DFT results

formula & symmetry & method & result \\
\hline
LaSb$_{2}$O$_{4}$Br & P4/mmm, #123 & MACE-MPA-0 (machine-learned potential) & C$_{11}$ 153.4 GPa; C$_{12}$ 85.21 GPa; C$_{13}$ 39.09 GPa; C$_{33}$ 102.8 GPa; C$_{44}$ -30.36 GPa \\
NbRu & Pmmn & optB88-vdW & calculated energy band gap 0.0 eV \\
TiNb2Ta2N5 & P3m1 & r2SCAN & phonon-limited basal-plane resistivity at 300 K 34.01 μΩ cm; phonon contribution to the c-axis resistivity at 300 K 199.0 μΩ cm; electron-phonon coupling strength λ 0.431; electronic mean free path ℓ at 300 K 11.71 nm \\
VB$_{4}$ & Immm, #71 & PET-OMat-S (machine-learned potential) & bulk modulus K 250 GPa \\